- Cs1 H6 K1 O6 Sn1 (R3): PBE me* 0.45 m₀
- S3 Se1 W2, freestanding sheet, in-plane εxx = εyy = +2%: PBE me* 0.30 m₀
- Cl4 Hf1 (P2/c), uniaxial strain ε = -1% along [001]: PBE+D3(BJ) me* 2.57 m₀
- Ag1 Cl4 Cu3 (P4̄3m): PBEsol me* 0.19 m₀
- Au1 Cu1 F2 O4, freestanding sheet: PBEsol me* 3.60 m₀
- Ge1 Hf2 O8 Si1 (I4̄m2), strained +4.5% in shear between [110] and [001]: PBEsol me* 0.56 m₀
- Al1 B2 Ga1 N4 (Amm2), uniaxial strain ε = +2% along [100]: r2SCAN me* 0.59 m₀
- As1 Ba1 Ca1 Lu1 O6 (P4/nmm): PBE me* 0.39 m₀
- 27R-SiC (R3m), uniaxial strain ε = +1% along [11̄00]: PBEsol me* 0.39 m₀; vs experimental value: unstrained SiC (alpha, wurtzite, P63mc): electron mass = 0.6 m_e (300 K)
- monoclinic WO₃ (P2₁/c), ε = +1.6% along [001], all other strain components zero: PBE (remark: doubtful: a control may not isolate what it is meant to, or may not be quite as described) me* 0.35 m₀; vs experimental value: unstrained WO3 (P21/c): electron mass = 0.9 m_e (298 K, approximate value)
- CuBF4 (Cmcm): RPBE me* 0.79 m₀
- As1 B6 (R3̄m): GLLB-SC (remark: doubtful) me* 0.25 m₀
- TiSiC2 (P3m1), -1% biaxial strain in the (0001) plane: PBEsol me* 0.90 m₀
- Cd2 Hg1 Mg1 Te4 (Cm), ε = +2.4% along [001], all other strain components zero: WC me* 0.06 m₀
- O4 Si1 Sn1 (C2): PBE me* 0.65 m₀
- N2 Si1 Zn1 (R3m): PBEsol me* 0.22 m₀